Computed values

NaPb2InCl8 (P2/m) | r2SCAN+rVV10 shifted to the HSE06 gap | refractive index at 589 nm (at 40° from c): 1.96 | refractive index at 589 nm (at 40° from a): 1.98 | refractive index at 589 nm (along b): 1.98
TbBi2O4I (P4/mmm) | r2SCAN | mean Bader charge (Tb): 2.25 e | mean Bader charge (Bi): 1.83 e | mean Bader charge (O): -1.31 e | mean Bader charge (I): -0.65 e
ZrTiO4 (C2/m) | r2SCAN | elastic constant (C46): -7.9 GPa
KLiBiCl5 (C2/c) | r2SCAN+rVV10 | band centre from the valence band top (filled shells, Cl 3p): -1.60 eV
NbRuRhZn (F-43m) | r2SCAN (remark: metallic, and in good metals electrons carry most of the heat) | bulk over shear modulus: 2.35 | longitudinal sound speed: 5.96 km/s | transverse sound speed: 3.11 km/s | mean sound speed: 3.48 km/s | Debye temperature: 424 K | minimum lattice thermal conductivity: 1.1 W/(m K)
ScMgPdSn (F-43m) | r2SCAN | shear modulus: 15.6 GPa | Young's modulus: 44.0 GPa | Poisson ratio: 0.41 | density: 6.32 g/cm³ | hydrostatic bulk modulus: 85.2 GPa | universal anisotropy index: 23
YIrGe (Pnma) | r2SCAN | interband ε2 (0.5 eV): 26 | interband ε2 (0.75 eV): 22 | interband ε2 (1 eV): 23 | interband ε2 (1.25 eV): 22 | interband ε2 (1.5 eV): 20 | interband ε2 (2 eV): 13
Cs3Pb4Cl12 (Im-3) | r2SCAN+rVV10 | magnetic moment: 0.00 μB/atom